Calculated properties

Q: What does ωB97M-V without VV10//ωB97X-D3(BJ) give for gaseous Mo(C6H6)(CO)3 (name: (benzene)tricarbonylmolybdenum)?
A: The dipole moment is 5.55 D.

Q: What does r2SCAN+rVV10 give for a freestanding ZrO₂ membrane with (100) faces and 6 cation layers, derived from the polar oIII polymorph (Pca2_1) (c-axis polarization, NH-for-O substitution on both sides of the slab (2 per side, cell area 26 Å²)) (remark: not checked against measurements)?
A: The mean bond length of O bound to 3 cations (at the surface) is 2.09 Å and the mean Bader charge of O bound to 3 cations (at the surface) is -1.33 e.

Q: What does LAK ΔSCF on r2SCAN geometries give for a random atom in Ga-Zn-O in the amorphous phase (Ga:Zn at. ratio 1:2) (without defects) (remark: not checked against measurements; a learned potential made the glass)?
A: The core-level Ga 2p binding-energy shift (relative to its element's mean in the defect-free film, mean over 4 sites) is -0.23 eV, the core-level Ga 2p binding-energy shift (relative to its element's mean in the defect-free film, lowest of 4 sites) is -0.62 eV, the core-level Ga 2p binding-energy shift (relative to its element's mean in the defect-free film, highest of 4 sites) is 0.15 eV, the scatter (1σ) of the core-level Ga 2p binding-energy shift (over 4 sites) is 0.33 eV, the core-level O 1s binding-energy shift (relative to its element's mean in the defect-free film, mean over 16 sites) is 0.05 eV and the core-level O 1s binding-energy shift (relative to its element's mean in the defect-free film, lowest of 16 sites) is -0.79 eV.

Task: estimate the PBE0-D3(BJ) result for gaseous SiMe2(NH2)2.
Answer: Si-C distance (centre to ligand) 1.871 Å, Si-N distance (centre to ligand) 1.721 Å, intrinsic atomic orbital charge on the central Si 1.41 e and Bader charge on the central Si 3.02 e

Q: What does ωB97M-V//ωB97X-D3(BJ) give for the gas-phase dissociation Co(CO)2(NO)(OH2)⁻ (in loosely held pieces) → Co(CO)2(OH2)⁻ (as loosely held pieces) + NO (remark: not checked against measurements; spin-contaminated; a ground state's spin is unsure)?
A: The dissociation energy at 0 K is 2.33 eV.

Q: What does r2SCAN+rVV10 give for the etch step *NH + HF(g) → F (on 1 Ga) + *NH-H (HF splitting its H-F bond; once the site has reacted with 1 HF) on bare (101̄0) surface of GaN (lateral cell size: 0.99 nm²)?
A: The zero-point correction to the activation barrier (from the adsorbed state) is -0.07 eV, the zero-point correction to the transition-state energy (relative to the separated reactants) is -0.02 eV, the zero-point correction to the adsorption energy before reaction is 0.05 eV and the zero-point correction to the reaction energy (from the separated reactants to the product) is 0.12 eV.

Task: estimate the harmonic transition-state theory on r2SCAN+rVV10//rev-vdW-DF2 result for the reaction cyclo[C(CH3)CH2CH2CH2CH]* → cyclo[C(CH3)CH2CH2CHCH]* + H* on Al/Sc-terminated Al3Sc(111) (remark: the same calculation in rev-vdW-DF2 missed its lab check on barriers).
Answer: log10 of the forward rate constant in s⁻¹ (200 °C) 6.2, log10 of the forward rate constant in s⁻¹ (300 °C) 7.2, log10 of the forward rate constant in s⁻¹ (400 °C) 7.9, log10 of the backward rate constant in s⁻¹ (300 °C, per site at unit coverages) 5.3 and log10 of the reaction probability per collision from the gas (300 °C) -3.9

Q: What does r2SCAN-D4//PBE0-D3(BJ) give for the gas-phase reaction Ir(dmae)3 → Ir(dmae)2 + dmae (dmae: 2-dimethylaminoethoxo) (remark: not checked against measurements; the functionals disagree widely)?
A: The bond dissociation enthalpy at 298 K is 182.6 kJ/mol.